DFT results

Compound & Method & Remark & Forward E$_{b}$ with the local minimum just ahead of the TS on the path as initial state [eV] & E$_{TS}$ − E(local minimum just after the TS) [eV] \\
\hline
reaction Al(MeCp)Cl2* → AlCl2* + (MeCp)* on D023-ZrAl3(110) & non-spin-polarized r2SCAN+rVV10//rev-vdW-DF2 & the same calculation in rev-vdW-DF2 missed its lab check; these minima needn't be the lowest & 0.117 & 0.081 \\